| Crystal | Symmetry | Theory | Computed E_g [eV] |
|---|---|---|---|
| Sr3GeS4 | #31 | r²SCAN+rVV10 | 2.33 |
| Ti3Nb2B6 | #65 | r2SCAN meta-GGA | 0.00 |
| NaLiAl2Te4 | I-4 | HSE06 hybrid DFT | 3.22 |
| CsAgThS3 | Cmcm | HSE06 hybrid DFT | 3.32 |
| Ba10N5ICl4 | #166 | HSE06 hybrid DFT | 1.90 |
| Li3Fe(BO3)2 | #2 | HSE06 hybrid DFT | 4.18 |
| CuBF4 | #14 | HSE06 hybrid DFT | 3.39 |
| RbGaCl4 | #62 | r²SCAN+rVV10 | 5.16 |
| C6H14N4S2 | #2 | HSE06 hybrid DFT | 5.57 |
| Pa(SO4)2F | #164 | HSE06 hybrid DFT | 3.62 |
| LiBC4O8 | Pnma | HSE06 hybrid DFT | 5.27 |
| MgHf3In4 | #53 | r2SCAN meta-GGA | 0.00 |
| La2TeS2 | #71 | HSE06 hybrid DFT | 2.73 |
| Ba2Au6Ge | #164 | r2SCAN meta-GGA | 0.00 |
| Cu8Se3S3 | R-3m | r2SCAN meta-GGA | 0.00 |
| YRhNpO6 | #163 | HSE06 hybrid DFT | 2.76 |